| Formula | System | Functional | Remark | Result |
|---|---|---|---|---|
| low-density a-InGaZnO4 (ρ = 4.75 g/cm³) | O atom (bonded to 2 Ga and 1 Zn; 1.80 Å from the defect) at an O vacancy (charge +2; the missing O was bonded to 2 Ga and 2 Zn; nearest metals Ga at 1.7 Å, Zn at 2.1 Å, Ga at 2.5 Å, Zn at 2.7 Å and Ga at 3.1 Å) | r2SCAN meta-GGA | not checked against measurements; a learned potential made the glass; includes a lasting rearrangement of the glass; without the cell's charged background, about 0.2 eV higher per unit of positive charge; with the core hole its sign may differ | initial-state O 1s binding-energy shift (relative to its element's mean in the defect-free film) 0.51 eV; initial-state O 1s binding-energy shift (relative to the same atom without the defect) 0.04 eV |
| amorphous In-Ga-Zn-O (In:Ga:Zn = 3:2:1) | O atom (bonded to 1 In, 1 Ga and 2 Zn; 3.35 Å from the defect) at interstitial H (charge -1; as a hydroxyl; nearest metals Zn at 2.4 Å, Ga at 2.4 Å, Ga at 2.5 Å, Ga at 2.7 Å and In at 2.9 Å) | r2SCAN meta-GGA | not checked against measurements; a learned potential made the glass; metals trap two of the electrons, and in HSE06 such forms are almost never as stable as charge +1; includes a lasting rearrangement of the glass; without the cell's charged background, about 0.2 eV higher per unit of positive charge; with the core hole its sign may differ | initial-state O 1s binding-energy shift (relative to its element's mean in the defect-free film) 0.35 eV; initial-state O 1s binding-energy shift (relative to the same atom without the defect) -0.09 eV |
| amorphous In-Zn oxide (In:Zn = 1:1) | O atom (bonded to 3 In and 1 Zn; 3.63 Å from the defect) at an O vacancy (charge +2; the missing O was bonded to 3 In and 1 Zn; nearest metals In at 2.0 Å, Zn at 2.2 Å, In at 2.4 Å, In at 2.5 Å and In at 3.5 Å) | r2SCAN meta-GGA | not checked against measurements; a learned potential made the glass; without the cell's charged background, about 0.2 eV higher per unit of positive charge; with the core hole its sign may differ | initial-state O 1s binding-energy shift (relative to its element's mean in the defect-free film) 0.78 eV; initial-state O 1s binding-energy shift (relative to the same atom without the defect) 0.42 eV |
| gallium zinc oxide (amorphous, 5 Ga per 1 Zn) | O atom (neighbours Ga at 1.80 Å (which has 4 O), Ga at 1.82 Å (4 O), Zn at 1.97 Å (5 O)), quenched, defect-free, sample ID 7 | r2SCAN meta-GGA | not checked against measurements; a learned potential made the glass | initial-state O 1s binding-energy shift (relative to its element's mean in the defect-free film) -0.43 eV |